Computed values

InGaZnO4 in the amorphous state, O atom (bonded to 1 In, 1 Ga and 1 Zn; 2.72 Å from the defect) at an O vacancy (charge +2; the missing O was bonded to 2 In, 1 Ga and 1 Zn; nearest metals Zn at 2.5 Å, In at 2.5 Å, Ga at 2.7 Å, In at 2.8 Å and Zn at 3.1 Å) by LAK on r2SCAN geometries (remark: such values missed their lab check; a learned potential made the glass) => nuclear quadrupole coupling constant C_Q of ¹⁷O 4.54 MHz